Simulation summary

| compound | symmetry | case | functional | result | expt. |
|---|---|---|---|---|---|
| Ca | Fm-3m | P = 8 GPa | DFT-PBE | electronic density of states near the Fermi level (within about 0.2 eV) 0.872 states/eV per atom; mean carrier speed at the Fermi energy 2.661 10⁵ m/s; shear modulus (VRH average) 11.32 GPa; modulus of elasticity (Hill average) 31.05 GPa; C11 44.85 GPa; C12 38.09 GPa | Ca (fcc, Fm-3m) at ambient pressure: shear modulus 7.36 GPa (298 K, annealed); Ca (α (Cu type, fcc), Fm-3m) at ambient pressure: Young's modulus 19.6 GPa (348 K) |
| NbWMo5 | Fmm2 | +1.6% [001] uniaxial strain, lateral dimensions fixed | DFT-PBE | electronic density of states near the Fermi level (within about 0.2 eV) 0.527 states/eV per atom | - |